Simulation summary

According to r²SCAN on HSE06 geometries, Mg on Si's site next to O on N's site in beta-Si3N4 in P63/m (charge 0, spin 1/2, on the N site with 3 Si at a mean 1.74 Å, about C1 symmetry) has a N↑ − N↓ summed over all Mg atoms of 0.00 electrons, a N↑ − N↓ summed over all N atoms of 1.00 electrons, a N↑ − N↓ summed over all O atoms of 0.00 electrons and a N↑ − N↓ summed over all Si atoms of 0.00 electrons. At the DFT (PBEsol) level, wurtzite-structure AlN with 16.7% of its cation sites occupied by Dy (zero stress, one Al40Dy8N48 SQS supercell, best unconstrained minimum-energy path found for switching 48 f.u.) (remark: not checked against measurements) shows a transition-state energy for polarization switching, relative to the initial polar state of 63.6 meV per formula unit. According to LC-ωPBE-D3(BJ)/SMD//B3LYP-D4 with no outer waters, the aqueous association reaction PbF(H2O)3⁺ + F⁻ = PbF2(H2O)⁰ + 2 H2O (remark: the same calculation in ωB97M-V/SMD missed its lab check; the method's mean absolute error on like measurements is 8.8 log units) has a log10 of the complex formation constant at 25 °C of 14.6. According to r²SCAN+rVV10, TiCl4 adsorbed on a full inhibitor layer of bis(dimethylamino)dimethylsilane (bound by SiMe2(NMe2)2 → SiC6H17N2* + ½ H2; 1.9 per nm²) on clean (0001) surface of ruthenium (1.57 nm² supercell) (remark: it binds more strongly between the inhibitors; the adsorbed precursor is ionized, so this holds only at about one per cell) has a nearest-neighbor distance from the molecule's Cl to inhibitor H of 2.76 angstrom, an elevation of the precursor's Ti above the highest non-hydrogen atom of the undisturbed layer of 1.3 angstrom and a net Bader charge on the adsorbed molecule of -0.58 e. At the r²SCAN+rVV10//rev-vdW-DF2 level, the reaction SiCl2F2* → SiClF2* + Cl* on Si-terminated tetragonal WSi2(112) (remark: the same calculation in rev-vdW-DF2 missed its lab check; the saddle is mainly another motion than the bond's breaking) shows an intrinsic activation energy of the surface step, from the adsorbed reactant of 0.47 eV and a transition-state energy relative to the gas-phase reactant of 0.13 eV. According to r2SCAN meta-GGA, F solute at the Σ9 (114)[1-10] STGB in bcc Mo (1.19 at/nm² of solute) (remark: this method missed its lab check) has an impurity segregation energy at its preferred segregation site, relative to its preferred site in bulk molybdenum (negative if bound) of -2.78 eV. At the ωB97M-V//r²SCAN+rVV10 level, the reaction O-H* + Ru(EtCp)2 → O-Ru(EtCp)* + EtCpH (Ru(EtCp)2 = bis(ethylcyclopentadienyl)ruthenium) at a full inhibitor layer of (dimethylamino)trimethylsilane (bound by SiMe3(NMe2) + H* → SiC3H9* + C2H7N; 2.5 per nm²) on a-HfO2 with a surface OH coverage of 6.7 per nm² (1.19 nm² supercell) (remark: not checked against measurements; an unconfirmed saddle; one patch of a glass that a learned potential made) shows a ΔE‡ relative to the separated reactants of 2.27 eV, a barrier height measured from the adsorbed state of 3.32 eV and an ETS(inhibited) − ETS(uninhibited), each at its best site of 1.36 eV. At the transition-state theory on r²SCAN+rVV10 level, the reaction BCl3 → BCl2* + Cl* on dehydrated a-SiO2 (1.4 free OH nm⁻², strained and exposed Si) (1.45 nm² supercell, gas pressure 10 Pa) (remark: this method missed its lab check on sticking probabilities; one patch of a glass that a learned potential made; the product can fall back, so it assumes a further step that takes 1 s; the slab has a lower form) shows a log10 of the net rate per site in s⁻¹ at 150 °C, for this reaction in the absence of competing ones of 2.7, a log10 of the net rate per site in s⁻¹ at 250 °C, for this reaction in the absence of competing ones of 2.2, a log10 of the net rate per site in s⁻¹ at 350 °C, for this reaction in the absence of competing ones of 1.9 and a log10 of the net rate per site in s⁻¹ at 450 °C, for this reaction in the absence of competing ones of 0.7. According to LC-ωPBE-D3(BJ)/SMD//B3LYP-D4, HF-mediated Si–N bond cleavage in the Si(NHSiH3)2(OH)-NHSiH3 cluster model of SiN_x in water (microsolvated by 3 extra waters, 1 mol/L etchant, associative route) (remark: this method missed its lab check; the change with temperature is unreliable; ωB97M-V's Si-N barriers are far below those from measured etch rates) has a base-10 logarithm of the per-bond Eyring rate in s⁻¹ at 80 °C and an etchant concentration of 1 mol L⁻¹ of 4.1. According to LC-ωPBE-D3(BJ)/SMD//B3LYP-D4, the aqueous cleavage of the Si-N bond of Si(OSiH3)2(NH2)-NHSiH3 (a cluster model of silicon oxynitride) by HF2⁻ (3 further explicit waters, etchant at 1 mol/L, associative path) (remark: this method missed its lab check) has an Int3 adduct free energy vs. free reactants (25 °C) of 8.4 kJ mol⁻¹, a G_rel of the 4th TS (H transfer, 25 °C, zero at separated reactants) of 21.5 kJ mol⁻¹, a ΔG(INT4) vs. separated reactants (adduct, 25 °C) of 23.1 kJ mol⁻¹, a free energy of TS5 (Si-N bond breaking) at 25 °C with respect to the separated reactants of 30.8 kJ mol⁻¹ and a relative free energy of the product complex (PC) at 25 °C, with the sum of the isolated reactants set to zero of -40.8 kJ mol⁻¹. At the r2SCAN meta-GGA level, AsIn in F-43m (under uniaxial tension along [110], all other stress components relaxed) (remark: not checked against measurements) shows an ε_eng at peak tensile stress of 22.5 %. According to a collision-limit estimate on r²SCAN-D4//PBE0-D3(BJ), the gas-phase reaction SnCl3(NEt2) → SnCl2(NEt2) + Cl (remark: not checked against measurements) has an upper bound on log10(k∞/s⁻¹) at 200 °C of -16.9, an upper bound on log10(k∞/s⁻¹) at 300 °C of -10.9 and an upper bound on log10(k∞/s⁻¹) at 400 °C of -6.7. According to CCSD(T)//PBE0-D3(BJ), the gas-phase reaction SiHBr3 → SiBr2 + HBr (remark: not checked against measurements) has a ΔrH(298 K) of 216.7 kJ mol⁻¹. According to vdW-DF2, C2H2 adsorbed on Ir(111), with a quarter layer of O in fcc hollows (2×2) (coverage 0.98 per nm², intact) (remark: a bond of the surface opens) has a shortest adsorbate–surface C–O distance of 1.27 angstrom. At the rev-vdW-DF2 level, the reaction Ir(CH3NC(CH3)NCH2)(CO)2* → Ir(CO)2* + CH3NC(CH3)NCH2* on Al/Ir-terminated IrAl(110) (remark: this method missed its lab check) shows an intrinsic activation energy of the surface step, from the adsorbed reactant of 0.48 eV. At the HSE06+D3(BJ)//r²SCAN+rVV10 level, one adsorbed Ir atom on the bare (110) surface of InP (remark: the same calculation in r2SCAN+rVV10 missed its lab check on metal adatoms; the adatom is metastable, as it's lower once it enters or rearranges the surface; it lies within the top layers, so is no ordinary adatom) shows an adsorption energy referenced to the isolated gas-phase atom (negative if bound) of -4.846 eV.